Compound  System  Theory  Remark  Result
SiI3 adsorbed on Si-terminated hexagonal MoSi2(10-11)  -  r2SCAN+rVV10//rev-vdW-DF2  the same calculation in rev-vdW-DF2 missed its lab check; the surface itself rearranges; an adsorbate has partly split  formation energy E_f with respect to gaseous HI, SiH₄ and H₂ -3.70 eV
adsorbed cyclic C(CCH₃)CHCHCHCH on the CoSi₂(110) surface exposing both Co and Si  -  optB88-vdW//rev-vdW-DF2  the same calculation in rev-vdW-DF2 missed its lab check; the surface itself rearranges  reaction energy of formation from gaseous CH₄ and gaseous H₂ 6.36 eV
substitutional Fe on an In site near the amorphous HfO₂/amorphous In₃GaZn₂O₈ interface  0.7 Å into the amorphous In3GaZn2O8 from interface 2, at a site bonded to 6 O, Fermi level at the VBM of amorphous In3GaZn2O8, against bcc Fe and tetragonal In  DFT (r2SCAN)  one site in one model; not checked against measurements  defect formation energy in charge state 0 0.99 eV; defect formation energy in charge state -1 3.13 eV
CH₂N(CH₂)CH₂CH₂N(ads) on Ni₂Al₃(101̄1) with Al termination  -  RPBE//rev-vdW-DF2  the same calculation in rev-vdW-DF2 missed its lab check  formation energy E_f with respect to gaseous CH₄, NH₃ and H₂ 4.11 eV
cyclo-CCCHCHCCHCHCH_ads at the Rh(100) surface  -  RPBE//rev-vdW-DF2  the same calculation in rev-vdW-DF2 missed its lab check  reaction energy of formation from gaseous CH₄ and gaseous H₂ 11.01 eV
cyclo[C(CH₃)CH(SiI)CHCHCH] adsorbed on the mixed Sc/Si termination of ScSi(010), axes labelled c < a < b  -  rev-vdW-DF2  this method missed its lab check; an adsorbate has partly split; some starts fell apart, so it may be short-lived  formation energy ΔEf with respect to gaseous CH₄, SiH₄, HI and H₂ 4.57 eV
substitutional N on an O site near the amorphous Al₂O₃/amorphous InGaZnO₄ interface  6.6 Å into the amorphous InGaZnO4 from interface 2, at a site bonded to 2 Ga + 1 In + 1 Zn, Fermi level at the VBM of amorphous InGaZnO4, against N2 molecules and O2 molecules  HISS  one site in one model; includes a wider rearrangement of the stack; not converged with the cell's size; its depth differs with its charge; not checked against measurements  defect formation energy in charge state +1 2.53 eV
a Ge vacancy near the interface of SiO2 on Si0.75Ge0.25(110) strained to Si  2.6 Å into the Si0.75Ge0.25 from interface 2, at a site bonded to 4 Si, Fermi level at the VBM of Si0.75Ge0.25, against Ge  HISS  one site in one model; not checked against measurements  defect formation energy in charge state -1 4.85 eV; defect formation energy in charge state -2 6.09 eV
adsorbed CH₂CH₂OH on Ru(0001) with preadsorbed PF₃ at 2.9 per nm²  1.02 nm² cell  optB88-vdW//rev-vdW-DF2  the same calculation in rev-vdW-DF2 missed its lab check on clean surfaces  formation energy E_f with respect to gaseous CH₄, H₂O and H₂ 1.04 eV; shift in adsorption energy vs. the clean surface (positive if weaker) -0.18 eV
interstitial hydrogen close to the interface between Al₂O₃ and In₀.₅Ga₀.₅As(110)  8.0 Å into the In0.5Ga0.5As from interface 2, the lower (110) face of In0.5Ga0.5As against Al2O3, bonded to 1 As at charge +1, bonded to 1 Ga at charge -1, Fermi level at the VBM of In0.5Ga0.5As, against H2 molecules  DFT (r2SCAN)  one site in one model; not checked against measurements  defect formation energy in charge state +1 0.85 eV; defect formation energy in charge state 0 1.64 eV; defect formation energy in charge state -1 1.83 eV
interstitial F in amorphous In2O3  at a site where it rests at charge -1 as a fluoride ion, with F bonded to In at 2.30 Å, In at 2.33 Å, In at 2.35 Å, Fermi level at the conduction band minimum, against ½F2  DFT (r2SCAN)  a learned potential made the glass; not checked against measurements; one site in one model  formation energy in charge state -1 -2.81 eV
CH adsorbed on a silicon-terminated Mo₃Si(110) slab precovered with 11.1 carbon atoms per nm²  1.35 nm² cell  rev-vdW-DF2  this method missed its lab check on clean surfaces; the surface itself rearranges; the layer rearranges into a lower form than its reference; an adsorbed state may be short-lived; may include a further rebuilding of the surface  reaction energy of formation from gaseous CH₄ and gaseous H₂ 1.08 eV; shift in adsorption energy vs. the clean surface (positive if weaker) -0.21 eV
O vacancy near the interface between amorphous Al₂O₃ and monolayer MoS₂, Al₂O₃ on top  5.2 Å into the amorphous Al2O3 from interface 1, at a site bonded to 3 Al, Fermi level at the VBM of monolayer MoS2, against O2 molecules  r2SCAN+rVV10  one site in one model; not converged with the cell's size; a lower structure may be missing; not checked against measurements  defect formation energy in charge state +2 0.70 eV
O vacancy in the vicinity of the a-HfO₂/a-La₂O₃ interface  0.5 Å into the amorphous La2O3 from interface 1, at a site bonded to 1 Hf + 3 La, Fermi level at the VBM of amorphous La2O3, against O2 molecules  hybrid DFT (HSE06)  one site in one model; a lower structure may be missing; not checked against measurements  defect formation energy in charge state +2 -0.61 eV
amorphous gallium zinc oxide (5:1 Ga:Zn) with one O replaced by F  at an O site originally bonded to Ga at 1.84 Å, Ga at 1.88 Å, Ga at 1.90 Å, Fermi level at the conduction band minimum, against ½F2 and ½O2  HSE06 (relaxed in HSE06)  a learned potential made the glass; not checked against measurements; one site in one model  formation energy in charge state +1 0.29 eV
interstitial H near the β-Ga₂O₃(2̄01)/a-SiO₂ interface  1.6 Å into the amorphous SiO2 from interface 2, bonded to 1 O at charge +1, bonded to 1 Ga at charge -1, Fermi level at the VBM of β-Ga2O3, against H2 molecules  DFT (r2SCAN)  one site in one model; not converged with the cell's size; its depth differs with its charge; not checked against measurements  defect formation energy in charge state +1 -2.78 eV
CH₂CH₂OH/Mo(110) with 2.3 acac nm⁻² preadsorbed  1.75 nm² cell, acac: acetylacetonate  r2SCAN+rVV10//rev-vdW-DF2  the same calculation in rev-vdW-DF2 missed its lab check on clean surfaces; the layer has a lower arrangement that the search missed  formation energy E_f with respect to gaseous CH₄, H₂O and H₂ 1.26 eV
interstitial H atom near the interface of a GeO₂ layer on Ge(110)  1.3 Å into the amorphous GeO2 from interface 2, bonded to 1 O at charge +1, bonded to 1 O at charge -1, Fermi level at the VBM of Ge, against H2 molecules  HISS  one site in one model; its rebonding leaves an atom further out short of a bond; the H stays a proton, with its electrons on the stack's own atoms; not checked against measurements  defect formation energy in charge state 0 0.84 eV
Ni(CH2CHCH2)Cp adsorbed on Ni-terminated δ-Ni2Si(100) (axes b < a < c) precovered with 7.6 H per nm²  1.05 nm² cell  rev-vdW-DF2  this method missed its lab check on clean surfaces  formation energy from gas-phase (allyl)(cyclopentadienyl)nickel -1.90 eV
atomic O adsorbed on Si-terminated NiSi2(111) precovered with 15.6 Si per nm²  1.15 nm² cell  r2SCAN+rVV10//rev-vdW-DF2  the same calculation in rev-vdW-DF2 missed its lab check on clean surfaces  reaction energy of formation from gaseous H₂O and gaseous H₂ -0.74 eV; shift in adsorption energy vs. the clean surface (positive if weaker) -0.73 eV
atomic H adsorbed on Ni/Si-terminated NiSi(111) precovered with 8.6 CO per nm²  1.16 nm² cell  optB88-vdW//rev-vdW-DF2  the same calculation in rev-vdW-DF2 missed its lab check on clean surfaces; the surface itself rearranges  formation energy referenced to gas-phase H₂ -0.37 eV; shift in adsorption energy vs. the clean surface (positive if weaker) 0.24 eV
Mo((CH3)3CN)2(N(CH3)2) adsorbed on Si-terminated Mo5Si3(110)  -  optB88-vdW//rev-vdW-DF2  the same calculation in rev-vdW-DF2 missed its lab check  formation energy relative to Mo(s), CH₄(g), NH₃(g) and H₂(g) 5.92 eV
interstitial H near the interface of SiO2 on Si(111)  2.0 Å into the amorphous SiO2 from interface 1, bonded to 1 O at charge +1, bonded to 1 Si at charge -1, Fermi level at the VBM of Si, against H2 molecules  HISS  one site in one model; not checked against measurements  defect formation energy in charge state +1 0.42 eV
Cl_O defect in a-In-Ga-Zn-O with a cation ratio of In:Ga:Zn = 4:1:1  at an O site originally bonded to In at 2.12 Å, In at 2.15 Å, In at 2.17 Å, In at 2.20 Å, Fermi level at the conduction band minimum, against ½Cl2 and ½O2  DD-PBE0  a learned potential made the glass; not checked against measurements; one site in one model; includes a lasting rearrangement of the glass  formation energy in charge state +1 1.87 eV